Computed values

At the HSE06 level, S on N's site next to Zr on Al's site in wurtzite AlN [P63mc] (charge -1, spin 1/2, about C1 symmetry, nucleus: Al with 3 N at 1.85 to 1.87 Å and 1 S at 2.18 Å, 3.77 Å from the atom with the most spin) (remark: the ground state is unsure; the isotropic part lacks core polarization) shows a principal ²⁷Al hyperfine coupling of smallest magnitude of 18.5 MHz, a principal ²⁷Al hyperfine coupling of second-largest magnitude of 19.0 MHz and a principal ²⁷Al hyperfine coupling of largest magnitude of 24.7 MHz.